Calculated properties

formula, symmetry, theory, remark, result
LaGd2CuO6, P-1, "HSE06, on the structure from r2SCAN+U", -, electronic permittivity 4.75
orthorhombic ScLaO3, -, r2SCANh, without LO-TO splitting, highest zone-center phonon 679 cm-1